Within DFT-r2SCAN, KHgScF6 (P-31c) is found to have a K 3p PDOS per atom integrated over occupied states of 6.0, a K 3p-band center vs. VBM (occupied states) of -9.52 eV, a Hg 5d PDOS per atom integrated over occupied states of 9.9, a Hg 5d-band center vs. VBM (occupied states) of -3.38 eV, a Sc 3d PDOS per atom integrated over occupied states of 1.0 and a Sc 3d-band center vs. VBM (occupied states) of -2.49 eV.

Within r2SCAN+rVV10, Rb2ThI5Br (I4mm) is found to have an energy above the convex hull of 33 meV atom⁻¹, a cohesive energy (E$_{coh}$) of 3.49 eV per atom, a density of 4.59 g cm⁻³ and an energy of formation including the spin-orbit interaction of -1.616 eV per atom.

NiPdAgIn (F$\bar{4}$3m) was studied in DFT-r2SCAN, where its average QTAIM atomic volume of Ni equals 13.3 Å³, its average QTAIM atomic volume of Pd equals 17.0 Å³, its average QTAIM atomic volume of Ag equals 16.1 Å³ and its average QTAIM atomic volume of In equals 15.8 Å³.

CsMoF7 (Pa-3) was studied in DFT-r2SCAN, where its first-order pressure coefficient of the electronic gap equals -2.2 meV/GPa, its theoretical dE_g/d ln V equals 0.03 eV, its theoretical logarithmic volume derivative of the minimum direct bandgap equals -0.15 eV and its bulk modulus B equals 16.0 GPa.

MnIn(BF4)F2 (C2) was studied in r2SCAN+U, where its C$_{44}$ equals 3.0 GPa, its C$_{55}$ equals 6.4 GPa, its C$_{66}$ equals 3.5 GPa, its C$_{15}$ equals 3.9 GPa, its C$_{25}$ equals 1.8 GPa and its C$_{35}$ equals 9.1 GPa.

BaCo4Sb2O12 (I4/m) was studied in r2SCAN+U shifted to the HSE06 gap, where its refractive index perpendicular to the c axis at 589 nm equals 2.18 and its RI at 589 nm (along c) equals 2.29.

Within DFT-r2SCAN, Ba$_{2}$PuO$_{5}$ (C2/c) is found to have an E$_{f}$ of -3.04 eV per atom.

Within r2SCAN shifted to the HSE06 gap, CuInZrSeS$_{2}$ (Cmcm) is found to have a theoretical optical absorption onset relative to E$_{g}$ of 0.16 eV, an energy at which direct absorption first reaches 10 per micrometre of 2.26 eV, a linear absorption coefficient (direct transitions, 589 nm) of 8.9 per μm and a η$_{max}$ of an ideal 0.5 μm thick solar cell (direct transitions only) of 28.4 %.

Within DFT-r2SCAN, LiRhH$_{3}$ (Pm$\bar{3}$m) is found to have an interband contribution to ε$_{2}$ at 3 eV of 4.1 and an interband contribution to ε$_{2}$ at 5 eV of 2.4.

Within DFT-r2SCAN, Rb$_{2}$CuCl$_{2}$F$_{4}$ (I4/mmm) is found to have an EFG V$_{zz}$ (F) of 10.2 ×10²¹ V/m² and an EFG asymmetry (F) of 0.19.

Within r2SCAN+rVV10 shifted to the HSE06 gap, Li$_{2}$InBr$_{3}$ (P$\bar{4}$m2) is found to have a refractive index perpendicular to the c axis at 589 nm of 2.09 and a RI at 589 nm (along c) of 2.06.

Eu$_{6}$UO$_{12}$ (R$\bar{3}$) was studied in DFT-r2SCAN, where its energy above the convex hull equals 0.0 meV atom⁻¹, its cohesive energy (E$_{coh}$) equals 6.06 eV per atom, its density equals 7.89 g cm⁻³ and its energy of formation including the spin-orbit interaction equals -3.322 eV per atom.